Simulation summary

With r2SCAN+rVV10, we obtain for Al(NMe2)3 adsorbed on bare NiAl(110) (coverage 1.08 per nm², intact) a shortest bond from adsorbate Al to surface Ni of 2.37 Å, a shortest bond from adsorbate N to surface Al of 2.04 Å, a largest change in Al-N bond length on adsorption of 0.211 Å, a largest change in C-N bond length on adsorption of 0.034 Å and a largest change in C-H bond length on adsorption of -0.010 Å.